| Compound | System | Functional | Remark | Result |
|---|---|---|---|---|
| Si(110) with adsorbed H covering the rest of the surface | band of the bend of SiH bonded to Ge and two Si (2 modes per cell) at the reacting site after the step SiH2Cl* → SiH* + HCl(g) (at two bonded surface atoms (Ge-SiH2Cl and Ge-H)), cell covering 1.3 square nanometres | rev-vdW-DF2 | the product may have lower forms | harmonic wavenumber (intensity-weighted mean) 610 cm-1 |
| amorphous SiO2 slab bearing 4.1 OH per square nanometer of surface | band of the O-H stretch of OH bonded to Si (2 modes per cell) at the reacting site before the step O-H* + SiH3(NiPr2) → O-SiH3* + HNiPr2, cell covering 1.5 square nanometres | PBEsol | such values missed their lab check in r2SCAN+rVV10; one small patch, and a learned potential made the glass | harmonic wavenumber (intensity-weighted mean) 3741 cm-1 |
| hydroxylated monoclinic HfO2(-111), with 2.3 terminal OH and 2.3 bridging OH per nm² | gain peak (mostly the O-H stretch of hydrogen-bonded OH bonded to two Hf; the lower in wavenumber of 2 such) in the infrared difference spectrum (after less before, reacting groups only, field normal to the surface, 20 cm-1 line width) of the step O-H* + WF6 → O-WF5* + HF, 1.3 nm² cell | r²SCAN+rVV10 | such values missed their lab check in r2SCAN+rVV10; the product may have lower forms | harmonic wavenumber 3383 cm-1 |
| β-Si3N4(10-10) with surface densities of 4.5 nm⁻² for NH2 and 4.5 nm⁻² for NH | band of the bend of NH bonded to two Si (mixed with the antisymmetric Si-N stretch of NH bonded to two Si; 6 modes per cell), cell covering 1.3 square nanometres | PBEsol | such values missed their lab check in r2SCAN+rVV10 | harmonic wavenumber (intensity-weighted mean) 1135 cm-1 |